Calculated properties

[PET-MAD-S 1.6 (machine-learned potential)] LaRh₂Zn₅ in Immm: enthalpy of formation = -0.5 eV per atom
[PBEsol] C₂F₄Lu₃Sc in Cm (remark: doubtful): average ε∞ = 7.318, long-wavelength refractive index n∞ averaged over polarisation directions = 2.705
[r²SCAN] AgHfZn in P-6m2, (11-20) slab, 9.0 Å thick layer: DOS within ~0.2 eV of EF = 0.936 states/eV per atom
[SOGGA11] La8P3NS3 in R-3m, Te substituting for P, 1 in 6: DOS within ~0.4 eV of EF = 0.613 states/eV per atom
[PBEsol] Ba4BiSe2 in I41/amd, S substituting for Se, 1 in 8: substitution energy E_sub = -0.1 eV
[PBEsol+DMFT] FeGeSc in P4/nmm, Co at the Fe position (CoFe), 1 out of 8: max. long-lived d moment (PM state) = 1.211 Bohr magnetons, largest instantaneous d-shell moment m_inst = 2.051 Bohr magnetons
[WC] MnO₆WZn₂ in R3, neutral F interstitial (Fᵢ), 40 atoms per supercell (remark: not the ground state): M_tot per cell = 19 Bohr magnetons, maximum spin magnetic moment on a single atom = 4.485 Bohr magnetons
[HSE06] NiS₆Ta₃ in P6₃22, Sn at the Ni position (SnNi), 1 out of 4: DOS within ~0.4 eV of EF = 0.241 states/eV per atom, spin polarization near the Fermi level = 18.96 %, M_tot per cell = 4.283 Bohr magnetons, maximum spin magnetic moment on a single atom = 1.474 Bohr magnetons
[r²SCAN] HLa₂LiO₃ in Immm, (010) slab, 3.7 Å thick layer: VBM depth below vacuum = 4.8 eV
[SevenNet-l3i5 (machine-learned potential)] Cu₉LiNi₂ in P-3m1: V/N = 12 Å³/atom
[PBEsol] AgAu₂Mg₂Sc₂Zn in P-4m2, neutral antisite Mg on the Au sublattice (MgAu) (site 1 of 2), 32 atoms per supercell: DOS within ~0.4 eV of EF = 0.516 states/eV per atom
[r2SCAN+D3(BJ)] HfSe₃ in P2₁/m, Be at the Se position (BeSe) (site 3 of 3), 1 out of 24: cell parameter a = 5.338 angstrom, unit-cell edge length b = 3.694 angstrom, cell length c = 9.307 angstrom, average nearest-neighbor distance at the 4-coordinate dopant site = 2.232 angstrom, volumetric strain based on volume per atom = -3.605 %
[HSE06] HfZrNb2Sn2 in I4mm, (100) surface, 4.0 Å film: WF = 4.0 eV
[r²SCAN] Hf₂Rh₃Y in P4/mmm, neutral antisite Rh on the Hf sublattice (RhHf), 24-atom host supercell, chemical potentials taken from the elemental phases: formation energy = 1.8 eV
[CAM-B3LYP] Cs₃FO₄S in P-43m, Cl at the F position (ClF), 1 out of 4: calculated largest spacing between adjacent energy levels near the Fermi level = 9.079 eV, calculated energy gap between occupied and unoccupied states = 9.079 eV
[PBEsol+D3(BJ)] Ca₂Se₄Si in Cmmm (remark: doubtful: it includes the strain energy of another functional's geometry): enthalpy of formation = -1.2 eV per atom
[HSE12] CuOSc₃ in Cmcm: DOS within ~0.4 eV of EF = 0.527 states/eV per atom
[HSE06] CrKLiO₄ in I-4: enthalpy of formation = -1.8 eV per atom
[HSE06] C₂Mo₂NbTa in P3m1, Sc at the Ta position (ScTa), 1 out of 4: substitution energy E_sub = 0.1 eV
[r2SCAN+rVV10] CoFeIP in Pmm2, atomically thin sheet, 2L: average nearest-neighbor distance = 2.227 angstrom, height difference Δz between the highest and lowest atoms = 8.108 angstrom, average interlayer spacing = 5.412 angstrom
[HSE06] FeHfP in Pnma, (100) slab, 15.5 Å thick layer: DOS within ~0.2 eV of EF = 0.359 states/eV per atom
[HSE06] A15 IrNb₃, Ag at the Ir position (AgIr), 1 out of 8: DOS within ~0.4 eV of EF = 0.584 states/eV per atom
[HSE06] As₂Ga₃InSb₂ in C2: cell parameter a = 13.36 angstrom, unit-cell edge length b = 6.024 angstrom, cell length c = 6.027 angstrom
[AM05] α-quartz SiO2 in P3221, Au substituting for Si, 16.7% Au: calculated largest spacing between adjacent energy levels near the Fermi level = 2.474 eV, calculated energy gap between occupied and unoccupied states = 0.082 eV; vs expt.: undoped SiO2 (quartz, P3121): band gap 9.0 eV (approximate)
[HSE06] Al₂C₂Hf₃Ta in P3m1, neutral missing Hf atom (VHf) (site 1 of 3), 32 atoms per supercell: DOS within ~0.4 eV of EF = 0.264 states/eV per atom
[PBEsol] Rh₇V₃ in C2/m, (100) slab, 13.3 Å thick layer: surface energy = 2.8 J m⁻²
[HSE06] AsIn₇PSb₅ in P1: calculated energy gap between occupied and unoccupied states = 0.171 eV
[PET-MAD-S 1.6 (machine-learned potential)] Pb₂SnSrTe₄ in P4/mmm, neutral antisite Sn on the Te sublattice (SnTe) (next to 2 Pb and 4 Sn), 32-atom host supercell, chemical potentials taken from the elemental phases: formation energy = 1.7 eV
[PBEsol] SrMnSb2 in P4/nmm, (101) surface, 4.1 Å film (remark: not the ground state): surface energy = 0.6 J m⁻²
[SCAN] HfSi2C3 in P3m1 (remark: doubtful: it includes the strain energy of another functional's geometry): enthalpy of formation = -0.2 eV per atom
[r²SCAN] HfIn₄Rh₆Ti in Amm2: mean Hf–neighbor distance (8 nearest neighbors) = 2.722 angstrom
[optPBE-vdW] CaNi5Al7 in C2, Ga substituting for Al (next to 6 Al and 4 Ni), 1 in 14: DOS within ~0.4 eV of EF = 0.479 states/eV per atom